Calculated properties

* F-covered Ru(0001) (1.0 F atoms per nm² on the terrace), etch step *Ru + *F → RuF(g) (the Ru is an adatom, and takes F from the terrace), simulation cell with a 1.01 nm² cross-section parallel to the surface: rev-vdW-DF2//r²SCAN+rVV10 (remark: not checked against measurements; its electronic state is in doubt; the open-shell product is less sure) energy of reaction with the products at infinite separation 5.33 eV, reaction energy of the product desorption step 5.18 eV, energy to desorb the gaseous product from its lowest-energy adsorbed form found 6.10 eV
* Al(CH$_{3}$)Br(ads) → AlBr(ads) + CH$_{3}$(ads) on Mo(321): optB88-vdW//rev-vdW-DF2 (remark: this method puts whole depositions too far uphill) reaction energy relative to isolated adsorbed species, without coadsorbate interactions -0.90 eV
* amorphous SiO$_{2}$ with 4.1×10¹⁴ OH/cm², reaction Mo(CO)6 → Mo(CO)5* + CO, cell footprint 1.45 nm²: HSE06-D3(BJ)//r²SCAN+rVV10 (remark: not checked against measurements; one patch of a glass that a learned potential made; the slab has a lower form) final-state energy with products adsorbed, relative to reactants at infinite separation 0.03 eV, overall energy change of reaction from isolated reactants to isolated products 0.16 eV, byproduct desorption energy, E$_{des}$ 0.12 eV